crystal & symmetry & case & theory & remark & result \\
\hline
monoclinic HfO2 & P2_1/c, No. 14 & tungsten-sulfur pair (W_Hf–S_O), charge 0, spin 1, on the O site with 3 Hf at a mean 2.08 Å, about C1 symmetry, nucleus: O with 1 W at 2.10 Å and 3 Hf at 2.13 to 2.25 Å, 2.1 Å from the atom with the most spin & r2SCAN on HSE06 geometries & - & ¹⁷O quadrupolar coupling constant C_Q -1.48 MHz; ∫(ρ↑ − ρ↓) dV over the atom's Voronoi cell 0.072 electrons \\
ZrSiO4 & I4_1/amd, No. 141 & vacancy-nitrogen pair (Va_O–N_O), charge +2, spin 1/2, about Cs symmetry, nucleus: O with 1 Si at 1.63 Å and 2 Zr at 2.15 to 2.21 Å, 2.97 Å from the atom with the most spin, mean of 2 alike & PBEsol on HSE06 geometries & the sign means little, as η is near 1 & ¹⁷O quadrupolar coupling constant C_Q -2.34 MHz \\
monoclinic ZrO2 & - & scandium atom occupying a zirconium lattice site (Sc_Zr), charge +1, spin 1, about C1 symmetry, nucleus: O with 3 Zr at 2.04 to 2.23 Å, 2.65 Å from the atom with the most spin & r2SCAN on HSE06 geometries & a lower, rearranged state exists & ¹⁷O quadrupolar coupling constant C_Q -1.74 MHz; ∫(ρ↑ − ρ↓) dV over the atom's Voronoi cell 0.095 electrons \\
HfSiO4 & I4_1/amd, No. 141 & iron atom occupying a hafnium lattice site (Fe_Hf), charge +1, spin 7/2, about C1 symmetry, nucleus: O with 1 Si at 1.63 Å, 1 Fe at 2.03 Å and 1 Hf at 2.13 Å, 2.03 Å from the atom with the most spin & r2SCAN on HSE06 geometries & - & ¹⁷O quadrupolar coupling constant C_Q 2.83 MHz; ∫(ρ↑ − ρ↓) dV over the atom's Voronoi cell 0.138 electrons \\